DFT results

We ran r2SCAN on Zn3Rh4Ti (I4/mmm) and found that its shear modulus is 82.3 GPa, its Young's modulus is 217 GPa, its Poisson ratio is 0.32, its density is 10.1 g/cm³, its hydrostatic bulk modulus is 204 GPa and its universal anisotropy index is 0.24. When Cu4BaSbAs2 (P4/mmm) is calculated with r2SCAN, the permittivity at 633 nm (ε1) is -1.7 and the permittivity at 633 nm (ε2) is 7.1. When Ca3Co2Te2O12 (P1) is calculated with r2SCAN+U, the distance to the next valence band of its spin is 0.04 eV. We ran r2SCAN+rVV10 on C14H14Cu2I2N4 (P-1) and found that its gap slope with pressure is -37.1 meV/GPa, its theoretical gap slope with log volume is 0.58 eV, its theoretical least direct gap slope with log volume is 0.12 eV and its hydrostatic bulk modulus is 15.7 GPa.